adsorbed Mo(C₆H₆) on Mo(110) with preadsorbed O at 8.0 atoms/nm² (periodic surface cell of 1.12 square nanometres) was studied in RPBE//rev-vdW-DF2 (remark: the same calculation in rev-vdW-DF2 missed its lab check on clean surfaces), where its formation energy relative to Mo(s), CH₄(g) and H₂(g) equals 7.60 eV.
a single N-for-O substitution in a low-density model of amorphous InGaZnO₄ at 4.75 g/cm³ (averaged over sites, Fermi level at EC, chemical potentials from ½N₂ and ½O₂) was studied in DD-PBE0 (remark: a learned potential made the glass; not checked against measurements, and a related check on crystals missed; a single hole may be bound too weakly), where its ΔEf (charge 0) equals 4.64 eV.
Within RPBE//rev-vdW-DF2, Ru(C6H6) adsorbed on Ru(10-11) (remark: the same calculation in rev-vdW-DF2 missed its lab check) is found to have a formation energy relative to Ru(s), CH₄(g) and H₂(g) of 7.31 eV.